First-principles data

Within DFT-r2SCAN, VW3 (Fm-3m) is found to have a formation enthalpy of -0.09 eV/atom.
Within DFT-r2SCAN, BeZn3S4 (No. 121) is found to have a formation enthalpy of -1.05 eV/atom.
NiAgIn (No. 216) was studied in DFT-PBEsol, where its formation enthalpy equals 0.11 eV/atom.
Within DFT-r2SCAN, TiTa2C2 (No. 71) is found to have a formation enthalpy of -0.77 eV/atom.
Within r2SCAN+D3(BJ), ScBi3Se6 (R3m) is found to have a formation enthalpy of -0.80 eV/atom.
TiNi2Si2 (No. 139) was studied in OFR2, where its formation enthalpy equals -0.63 eV/atom.
GaAl2As2Sb (No. 44) was studied in DFT-r2SCAN, where its formation enthalpy equals -0.45 eV/atom.
Within WC, HfZr3P2 (I4mm) (remark: doubtful: it includes the strain energy of another functional's geometry) is found to have a formation enthalpy of -1.07 eV/atom.
Within DFT-r2SCAN, PdPt3Ag (C2/c) is found to have a formation enthalpy of 0.00 eV/atom.
Within PET-OMat-S (machine-learned potential), Ca2Pd3 (No. 71) is found to have a formation enthalpy of -0.68 eV/atom.
Sn7Ge6PbSi2 (No. 6) was studied in r2SCAN+rVV10, where its formation enthalpy equals 0.12 eV/atom.
In3Ga2AsBi4 (R3m) was studied in PET-MAD-S 1.6 (machine-learned potential), where its formation enthalpy equals -0.10 eV/atom.
Within MACE-MPA-0 (machine-learned potential), AuCd2GaO4 (I-42m) is found to have a formation enthalpy of -1.10 eV/atom.
Mg2LaAg (No. 216) was studied in DFT-PBEsol, where its formation enthalpy equals -0.19 eV/atom.
Within LAK, CdAl4As4Te (R3m) (remark: doubtful: it includes the strain energy of another functional's geometry) is found to have a formation enthalpy of -0.51 eV/atom.
Within DFT (LDA), BaCaPt2N2 (No. 115) is found to have a formation enthalpy of -0.90 eV/atom.
Within rVV10, ZrTi2S2Se4 (No. 156) is found to have a formation enthalpy of -1.27 eV/atom.
cubic zirconium carbide was studied in DFT-r2SCAN, where its formation enthalpy equals -1.07 eV/atom. As measured, ZrC (Fm-3m) has a formation enthalpy of -44.4 kcal/mol (298 K).
MgScPdNi (No. 216) was studied in DFT-PBEsol, where its formation enthalpy equals -0.56 eV/atom.
Hg3Be5S5Se3 (No. 156) was studied in DFT (LDA) (remark: doubtful: it includes the strain energy of another functional's geometry), where its formation enthalpy equals -0.59 eV/atom.
SrCaO2 (No. 141) was studied in r2SCAN+D3(BJ)-ATM, where its formation enthalpy equals -3.13 eV/atom.
Mg3CdB8 (No. 191) was studied in DFT-r2SCAN, where its formation enthalpy equals 0.00 eV/atom.
Within r2SCAN-L, Mo2Co3Ni (P-6m2) (remark: doubtful: it includes the strain energy of another functional's geometry) is found to have a formation enthalpy of 0.23 eV/atom.
Within DFT (LDA), CoNi2Ga (P4/mmm) is found to have a formation enthalpy of -0.24 eV/atom.